DFT results

crystal  system  functional  remark  result
pristine W(110)  MoO2Cl2 adsorbed on a full inhibitor layer of ethanol (bound by EtOH → C2H5O* + ½ H2; 6.7 per nm²), less one molecule per cell,, 1.48 nm² supercell, gas pressure 10 Pa  transition-state theory on rev-vdW-DF2//r2SCAN+rVV10  not checked against measurements; it binds more strongly between the inhibitors; the adsorbed precursor is ionized, so this holds only at about one per cell; the reference layer relaxed to a lower form; with estimated vibrations  log10(equilibrium coverage) of the molecularly adsorbed species at 400 °C, as a fraction of sites and with reactions neglected -8.0
pristine Cu(111)  reaction C4H9S* → C4H9* + S* at a full inhibitor layer of butanethiol (bound by BuSH → C4H9S* + ½ H2; 6.1 per nm²), slab cell with a surface area of 1.48 nm²  transition-state theory on r2SCAN+rVV10  this method missed its lab check on layers' densities and losses; the product can fall back, so it assumes a further step that takes 1 s; the products may lie far above their lowest places; with estimated vibrations  log10 of net reaction events per site per second at 150 °C, disregarding competing reactions -16.2
pristine Ru(0001)  reaction [C6H17N2Si]* + HfCpCl3 → Cl* + [C6H17N2Si]Hf(C5H5)Cl2* (HfCpCl3 = trichloro(cyclopentadienyl)hafnium) at a full inhibitor layer of bis(dimethylamino)dimethylsilane (bound by SiMe2(NMe2)2 → SiC6H17N2* + ½ H2; 1.9 per nm²), 1.57 nm² supercell, gas pressure 10 Pa  transition-state theory on optB88-vdW//r2SCAN+rVV10  not checked against measurements; from a constrained structure, not a true saddle; with estimated vibrations  log10 k_fwd (k_fwd in s⁻¹, adsorbed reactant) at 250 °C -0.5
amorphous Al₂O₃ with 7.2 OH per 100 Å² of surface  reaction O-[C5H10F3Si]* + MoCl5 → O-MoCl4* + [C5H10F3Si]Cl at a full inhibitor layer of (dimethylamino)dimethyl(3,3,3-trifluoropropyl)silane (bound by SiMe2(C2H4CF3)(NMe2) + H* → SiC5H10F3* + C2H7N; 1.8 per nm²), 1.11 nm² supercell, gas pressure 10 Pa  transition-state theory on r2SCAN+rVV10  not checked against measurements; a higher saddle may lie on the way; an unconfirmed saddle; one patch of a glass that a learned potential made; other bonds change too; the slab has a lower form; with estimated vibrations  log10 k_fwd (k_fwd in s⁻¹, adsorbed reactant) at 400 °C 3.1